Computed values

Crystal  Functional  Remark  Result
glassy C₄₆H₃₂Si₂₂ (2.333 g/cm3)  r²SCAN+rVV10  a learned potential made the glass  harmonic heat capacity (100 K) 0.169 J/(g K); harmonic heat capacity (150 K) 0.340 J/(g K); harmonic heat capacity (200 K) 0.517 J/(g K); harmonic heat capacity (250 K) 0.689 J/(g K); harmonic heat capacity (300 K) 0.846 J/(g K); harmonic heat capacity (400 K) 1.10 J/(g K)
glassy Ge₂₅Se₇₀S₅ (at.%)  r²SCAN+rVV10  a learned potential made the glass  harmonic heat capacity (100 K) 0.219 J/(g K); harmonic heat capacity (150 K) 0.265 J/(g K); harmonic heat capacity (200 K) 0.290 J/(g K); harmonic heat capacity (250 K) 0.303 J/(g K); harmonic heat capacity (300 K) 0.312 J/(g K); harmonic heat capacity (400 K) 0.320 J/(g K)
glassy (SnO₂)₀.₇₅(Al₂O₃)₀.₂₅  r²SCAN+rVV10  a learned potential made the glass  harmonic heat capacity (500 K) 0.548 J/(g K); harmonic heat capacity (600 K) 0.571 J/(g K)
glassy Hf₀.₅₅Al₀.₄₅O₀.₇₁N₀.₇₁  r²SCAN+rVV10  a learned potential made the glass  harmonic heat capacity (500 K) 0.397 J/(g K); harmonic heat capacity (600 K) 0.414 J/(g K)
amorphous Al56Hf34Ti10 oxide  r²SCAN+rVV10  a learned potential made the glass  harmonic heat capacity (500 K) 0.539 J/(g K); harmonic heat capacity (600 K) 0.563 J/(g K)
melt-quenched amorphous Co₄₉Fe₃₃Nb₁₈ (at.%)  r2SCAN  a learned potential made the glass  harmonic heat capacity (500 K) 0.378 J/(g K); harmonic heat capacity (600 K) 0.381 J/(g K)
glassy HfO₂–La₂O₃ (97.4 mol% HfO₂, 2.6 mol% La₂O₃)  r²SCAN+rVV10  a learned potential made the glass  harmonic heat capacity (500 K) 0.319 J/(g K); harmonic heat capacity (600 K) 0.330 J/(g K)
glassy Ge₂₈Te₆₂Se₁₀ (at.%)  r²SCAN+rVV10  a learned potential made the glass  harmonic heat capacity (500 K) 0.230 J/(g K); harmonic heat capacity (600 K) 0.230 J/(g K)
glassy (In₂O₃)₀.₆₇₆(Al₂O₃)₀.₁₂(SnO₂)₀.₁₄₈(Ga₂O₃)₀.₀₅₆  r²SCAN+rVV10  a learned potential made the glass  harmonic heat capacity (500 K) 0.453 J/(g K); harmonic heat capacity (600 K) 0.467 J/(g K)
glassy ZrO₂-HfO₂ (molar ratio 79:21)  r²SCAN+rVV10  a learned potential made the glass  harmonic heat capacity (500 K) 0.473 J/(g K); harmonic heat capacity (600 K) 0.488 J/(g K)
amorphous In85Mg15 oxide  r²SCAN+rVV10  a learned potential made the glass  harmonic heat capacity (500 K) 0.445 J/(g K); harmonic heat capacity (600 K) 0.457 J/(g K)
glassy Ga₁₄Ge₁₁S₇₅ (at.%)  r²SCAN+rVV10  a learned potential made the glass  harmonic heat capacity (100 K) 0.306 J/(g K); harmonic heat capacity (150 K) 0.402 J/(g K); harmonic heat capacity (200 K) 0.463 J/(g K); harmonic heat capacity (250 K) 0.502 J/(g K); harmonic heat capacity (300 K) 0.526 J/(g K); harmonic heat capacity (400 K) 0.554 J/(g K)
glassy (HfO₂)₀.₇₉₅(Al₂O₃)₀.₂₀₅  r²SCAN+rVV10  a learned potential made the glass  harmonic heat capacity (100 K) 0.126 J/(g K); harmonic heat capacity (150 K) 0.194 J/(g K); harmonic heat capacity (200 K) 0.250 J/(g K); harmonic heat capacity (250 K) 0.294 J/(g K); harmonic heat capacity (300 K) 0.327 J/(g K); harmonic heat capacity (400 K) 0.370 J/(g K)
glassy SnO₂–In₂O₃–Ga₂O₃ (55.1 mol% SnO₂, 26.1 mol% In₂O₃, 18.8 mol% Ga₂O₃)  r²SCAN+rVV10  a learned potential made the glass  harmonic heat capacity (100 K) 0.166 J/(g K); harmonic heat capacity (150 K) 0.246 J/(g K); harmonic heat capacity (200 K) 0.308 J/(g K); harmonic heat capacity (250 K) 0.355 J/(g K); harmonic heat capacity (300 K) 0.389 J/(g K); harmonic heat capacity (400 K) 0.432 J/(g K)
glassy Al₂O₃–La₂O₃ (65 mol% Al₂O₃, 35 mol% La₂O₃)  r²SCAN+rVV10  a learned potential made the glass  harmonic heat capacity (500 K) 0.600 J/(g K); harmonic heat capacity (600 K) 0.625 J/(g K)
glassy C₃₂Si₂₉N₂₆H₁₃ (2.337 g/cm3)  r²SCAN+rVV10  a learned potential made the glass  harmonic heat capacity (100 K) 0.192 J/(g K); harmonic heat capacity (150 K) 0.362 J/(g K); harmonic heat capacity (200 K) 0.525 J/(g K); harmonic heat capacity (250 K) 0.669 J/(g K); harmonic heat capacity (300 K) 0.794 J/(g K); harmonic heat capacity (400 K) 0.986 J/(g K)